Calculated properties

With r²SCAN with a full core hole, we obtain for an O atom (neighbours Ga at 1.92 Å (which has 4 O), Ga at 1.94 Å (4 O), Zn at 1.99 Å (5 O), In at 2.28 Å (6 O); 2.47 Å from the defect) at an O vacancy (charge +2; the missing O was bonded to 2 In and 1 Ga; nearest metals Ga at 2.4 Å, In at 2.5 Å, In at 2.5 Å, Ga at 3.0 Å and Zn at 3.1 Å) in a-InGaZnO4 (convolved with a 1 eV broadening function, energies calibrated on the observed peak of ZnO) (remark: not checked against measurements; a learned potential made the glass) an O K-edge absorption cross section at the 1st of 3 peaks of 1.59 Mb, an O K-edge XANES peak height (absolute cross section, 2nd of 3 peaks) of 0.66 Mb and a σ_peak (O K-edge XAS, peak 3 of 3) of 0.44 Mb.